DFT results

Ba3Mg2Ir4 (Amm2) by DFT-PBEsol => net magnetic moment μ 0.00 μ_B/atom
CsHf16Si16Sb8Te8 (C2/m) by r²SCAN+rVV10 => net magnetic moment μ 0.00 μ_B/atom
CeNi3 (Pm-3m) by r²SCAN+rVV10 => net magnetic moment μ 0.00 μ_B/atom
ZnSiS3 (C2/m) by DFT-HSE06 => net magnetic moment μ 0.00 μ_B/atom
ZnMo2O7 (Pa-3) by DFT-r2SCAN => net magnetic moment μ 0.00 μ_B/atom
Be2Si2C3 (I-4m2) by DFT-r2SCAN => net magnetic moment μ 0.00 μ_B/atom
lanthanum oxytelluride (I4/mmm) by r²SCAN+rVV10 => net magnetic moment μ 0.00 μ_B/atom
YZrSiS2 (P4/nmm) by DFT-r2SCAN => net magnetic moment μ 0.00 μ_B/atom
Tl13Sb5O2 (P-1) by DFT-r2SCAN => net magnetic moment μ 0.00 μ_B/atom
Ti9W9Re8Tc6 (Fm-3m) by DFT-PBEsol => net magnetic moment μ 0.00 μ_B/atom
Bi12Ta3ReO28 (P1) by DFT-HSE06 (remark: the magnetic order is undecided) => net magnetic moment μ 0.05 μ_B/atom
Mg3HfBe2B26 (P-1) by DFT-r2SCAN => net magnetic moment μ 0.00 μ_B/atom
Y2CoCuGa2 (Pmc21) by DFT-r2SCAN => net magnetic moment μ 0.00 μ_B/atom
La2CuSiI (P63/mmc) by DFT-r2SCAN (remark: the magnetic order is undecided) => net magnetic moment μ 0.00 μ_B/atom
InGa4N5 (I-4) by DFT-r2SCAN => net magnetic moment μ 0.00 μ_B/atom
V11Se16 (P-1) by DFT-PBEsol (remark: the magnetic order is undecided) => net magnetic moment μ 0.05 μ_B/atom